Simulation summary

| Crystal | Case | Theory | Remark | ¹⁷O Fermi contact term [MHz] | Anisotropic ¹⁷O hyperfine coupling constant b (A∥ = a + 2b) [MHz] | Atomic spin population (Voronoi partitioning) [electrons] | Spin-up minus spin-down s occupation in the atom's PAW sphere [electrons] | Local p-channel spin population (PAW-sphere projection) [electrons] |
|---|---|---|---|---|---|---|---|---|
| baddeleyite-type HfO2 | Mg–Nb complex (MgHf–NbHf), charge 0, spin 1/2, about C1 symmetry, nucleus: O with 3 Hf at 2.05 to 2.19 Å, 2.63 Å from the atom with the most spin | HSE | this charge is never the stable one | -15.1 | -11.0 | 0.062 | 0.002 | 0.057 |